LaAlS3 (lanthanum aluminum sulfide) in Pnma was studied in r²SCAN+rVV10, where its net magnetic moment μ equals 0.00 μB per atom.

Ba8Sr8Ti15SnO48 in I4mm was studied in r²SCANh, where its formation energy per atom equals -3.39 eV per atom.